Computed values

DFT-PBEsol run on FeSi-type ReSi finished: formation energy per atom = -0.4 eV atom⁻¹; vs experimental value: formation enthalpy -10.2 kcal/mol (cubic)
r2SCAN+rVV10 run on NiAuIn2 (Fm-3m) finished: formation energy per atom = 0.0 eV atom⁻¹
r2SCAN+rVV10 run on La3O3Se (R-3) finished: formation energy per atom = -3.3 eV atom⁻¹
DFT (r2SCAN) run on MgTi2Al3 (Cmmm) finished: formation energy per atom = -0.3 eV atom⁻¹
DFT (r2SCAN) run on CeNi2GeN (Cmcm) finished: formation energy per atom = -0.8 eV atom⁻¹
hybrid DFT (HSE06) run on Li3Bi5(PO4)6 (P1) finished: formation energy per atom = -2.1 eV atom⁻¹
rev-vdW-DF2 run on NbTe3 (P21/m) finished: formation energy per atom = -0.3 eV atom⁻¹
r2SCAN+D4 run on Bi4As2Se3 (P-3m1) finished: formation energy per atom = -0.2 eV atom⁻¹
r2SCAN0 run on Rb16Hg7TiF32 (P4/mmm) finished: formation energy per atom = -2.5 eV atom⁻¹
r2SCAN+rVV10 run on Cu2GeTe2S (Cc) finished: formation energy per atom = -0.2 eV atom⁻¹
DFT (r2SCAN) run on Hf2TiN (R-3m) finished: formation energy per atom = -1.0 eV atom⁻¹
r2SCAN+rVV10 run on Sc5As3 (Pnma) finished: formation energy per atom = -1.3 eV atom⁻¹
DFT (r2SCAN) run on Sc3TeS (P21/m) finished: formation energy per atom = -1.3 eV atom⁻¹
hybrid DFT (HSE06) run on Sb2(SeO3)3 (P21/c) finished: formation energy per atom = -0.9 eV atom⁻¹
DFT (r2SCAN) run on Hg5Te4Se (R3m) finished: formation energy per atom = -0.2 eV atom⁻¹
r2SCAN+rVV10 run on YCoAl2 (Cmcm) finished: formation energy per atom = -0.5 eV atom⁻¹
r2SCAN+rVV10 run on YAgSe2 (P212121) finished: formation energy per atom = -1.4 eV atom⁻¹
DFT (r2SCAN) run on antiperovskite Ca3SnO (Pm-3m) finished: formation energy per atom = -1.8 eV atom⁻¹
hybrid DFT (HSE06) run on Mg2Ga2Ti2O9 (P-3c1), no spin finished: formation energy per atom = -2.6 eV atom⁻¹
hybrid DFT (HSE06) run on Ir8As23N (Pm) finished: formation energy per atom = -0.5 eV atom⁻¹
rev-vdW-DF2 run on AlSe (R3m) finished: formation energy per atom = -0.7 eV atom⁻¹
r2SCAN+rVV10 run on beta-SrNH finished: formation energy per atom = -0.9 eV atom⁻¹
r2SCAN+rVV10 run on BiMn2O6 (P-31m) finished: formation energy per atom = -1.8 eV atom⁻¹
DFT (r2SCAN) run on BaAlBO4 (P21/c) finished: formation energy per atom = -3.0 eV atom⁻¹